First-principles data

crystal, space group, method, remark, result
Ba4Mg2AgAuSn4, "Imm2, no. 44", HSE12s, -, computed band gap 0.00 eV
LuH2I, "R-3m, no. 166", optPBE-vdW, without LO-TO splitting, highest zone-center phonon frequency 1190 cm-1
Mg6TeS5, "P31m, no. 157", PET-OMat-S (machine-learned potential), -, transverse speed of sound in a polycrystal 2.686 km/s; elastic Debye temperature 308.6 K
SrCaPt3Zn, R3m, HSE06, without LO-TO splitting, highest zone-center phonon frequency 216 cm-1